CsCl-type RuZr (110) surface, 18.3 Å film by MACE-MPA-0 (machine-learned potential) -> γ_surf 1.86 J/m2
B19 TiPt (space group Pmma), (001) surface, 14.5 Å film by EAM (force field) -> γ_surf 1.60 J/m2
CuS2 (copper disulfide) (space group Pa-3), (001) facet, 8.7 Å film by SevenNet-l3i5 (machine-learned potential) -> γ_surf 0.13 J/m2
Cu3Ni2 (10-11) surface (space group R-3m), 4.3 Å film by DFT-PBEsol -> γ_surf 2.30 J/m2
Rh3W (0001) surface (space group P63/mmc), 6.6 Å film by DFT-PBE -> γ_surf 2.43 J/m2
FePd (iron palladium) (space group R-3m), (11-20) facet, 9.3 Å film by DFT (LDA) (remark: doubtful: it includes the strain energy of another functional's geometry) -> γ_surf 2.39 J/m2
Li2GeO3 (lithium metagermanate) (space group Cmc21), (100) facet, 9.7 Å film by DFT-PBE -> γ_surf 0.54 J/m2
Zn5SeTe4 (space group R3m), (11-20) surface, 8.5 Å film by DFT-PBEsol -> γ_surf 0.31 J/m2
Ge2Re (100) surface (space group C2/m), 4.0 Å film by DFT (LDA) (remark: doubtful: it includes the strain energy of another functional's geometry) -> γ_surf 1.88 J/m2
C54 titanium disilicide (001) surface (space group Fddd), 10.7 Å film by DFT-PBEsol (remark: doubtful: it includes the strain energy of another functional's geometry) -> γ_surf 2.15 J/m2
Ga3Al2P5 (space group Cm), (010) surface, 7.7 Å film by DFT (LDA) -> γ_surf 1.03 J/m2
Co (space group Fd-3m), (001) surface, 6.0 Å film by DFT-PBEsol (remark: doubtful: it includes the strain energy of another functional's geometry) -> γ_surf 3.57 J/m2; vs expt.: Co (phase not stated): mean surface energy = 2.282 J/m² (high temperature, printed temperature unit doubtful)
tetragonal LaC2 (space group I4/mmm), (110) surface, 14.0 Å film by PET-OMAD-S (machine-learned potential) -> γ_surf 0.34 J/m2
RhCo (space group P63/mmc), (10-10) surface, 9.1 Å film by DFT-PBEsol -> γ_surf 2.31 J/m2
norsethite BaC2MgO6 (11-20) surface (space group R-3m), 10.1 Å film by DFT-PBEsol -> γ_surf 0.81 J/m2
Cd3Zn2S3Se2 (space group R3m), (11-20) surface, 8.1 Å film by PET-MAD-S 1.6+D3(BJ) (machine-learned potential) -> γ_surf 0.51 J/m2